compound  case  method  remark  switching barrier [meV per formula unit]  spontaneous polarization (half the charge switched along c) [μC/cm²]  spontaneous polarization (normal to the film) [μC/cm²]
o-ZrO$_2$ (Pca2₁, polar)  (101) film at 0% in-plane biaxial strain, single-domain switching via the tetragonal structure  r²SCAN+rVV10  not checked against measurements  43.5  53.8  38.7